Calculated properties

- trigonal Ga₃AlAs₄ (P3m1, No. 156): r2SCAN lowest optical-branch frequency at the BZ center (negative for an imaginary mode) 52.07 1/cm, orientation-averaged phonon thermal conductivity at room temperature 35.31 W/(m·K), κ_ph(300 K) perpendicular to the c axis 38.81 W/(m·K), directionally averaged lattice thermal conductivity at room temperature without isotope scattering 35.95 W/(m·K)
- rhombohedral magnesium germanium nitride (MgGeN₂) (R3̄m, No. 166): HSE06 average electron effective mass 0.22 m_0
- rhombohedral ZrNb₃C₃ (R3m, No. 160): HSE12s density of electronic states g(E) within roughly 0.2 eV on either side of the Fermi level 0.475 states/eV per atom
- HgMg4S5 (I-4m2): r2SCAN (remark: without LO-TO splitting) maximum zone-center phonon frequency (no LO-TO splitting) 404 1/cm